Calculated properties

zinc-blende AlP (F-43m), Ga on Al's site, neutral, 1e20 defects/cm³ / PBEsol (partly with r2SCAN force constants) + T-matrix and Boltzmann transport (remark: the same calculation in r2SCAN missed its lab check) / mean phonon-defect scattering rate from the mass change alone (1 THz) 0.12 ns⁻¹ / mean phonon-defect scattering rate from the mass change alone (1.5 THz) 0.82 ns⁻¹ / mean phonon-defect scattering rate from the mass change alone (2 THz) 4.3 ns⁻¹ / mean phonon-defect scattering rate from the mass change alone (3 THz) 78 ns⁻¹ / mean phonon-defect scattering rate from the mass change alone (4 THz) 43 ns⁻¹ / mean phonon-defect scattering rate from the mass change alone (6 THz) 27 ns⁻¹